Computed values

hexagonal WSe2 (0001) on aragonite-type LaBO3 (011) was studied in r2SCAN+rVV10 with HSE06 band edges, where its valence offset (film less substrate) equals 0.98 eV and its conduction offset (film less substrate) equals -4.34 eV.
Within r2SCAN+rVV10 with HSE06 band edges, Sb (0001) on a KCl (110) substrate is found to have an electron barrier of 3.64 eV.
Within r2SCAN+rVV10, Pt (111) on a V-terminated SrVO3 (001) substrate is found to have a spacing of 2.27 Å.
Within r2SCAN+rVV10, R-3m Sb2Te3(0001) on P21/c SrNb2O6(011) is found to have a work of separation of 0.33 J/m², a shortest distance across of 2.77 Å and an interface dipole of 0.51 eV.
Within r2SCAN with HSE06 band edges, Ti on top of β-Ga2O3 (100) (remark: this method failed its lab check) is found to have an electron barrier of 0.34 eV and a hole barrier of 3.85 eV.
Ir (001) on a SnO2 (101) substrate was studied in r2SCAN+rVV10 with HSE06 band edges, where its electron barrier equals 0.41 eV.
the junction between Ba0.5Sr0.5ZrO3 and BiLuO3, pseudomorphic on Ba0.5Sr0.5ZrO3(001) was studied in a dielectric-dependent hybrid + SOC, where its hole barrier from the first layer into the second equals -1.121 eV, its calculated first layer's gap equals 5.496 eV and its calculated second layer's gap equals 3.557 eV.
tetragonal Cu2ZnSnSe4 (001) on rhombohedral NaTmS2 (10-14) was studied in r2SCAN+rVV10, where its work of separation equals 0.78 J/m², its shortest distance across equals 2.36 Å and its interface dipole equals 1.19 eV.